Computed values

Compound  Symmetry  System  Functional  Quadrupole coupling eQVzz/h of ⁶⁷Zn [MHz]  Field-gradient asymmetry η  Net spin on the atom (in its Voronoi cell) [electrons]  Net d spin on the atom (in its PAW sphere) [electrons]
wurtzite zinc(II) oxide  P6₃mc, #186  Mg atom occupying a Zn lattice site neighboring a Cu atom occupying a Zn lattice site (Mg_Zn–Cu_Zn), charge 0, spin 1/2, about C1 symmetry, nucleus: Zn with 4 O at 1.96 to 1.99 Å, 3.17 Å from the atom with the most spin  HSE06  4.94  0.14  0.001  0.001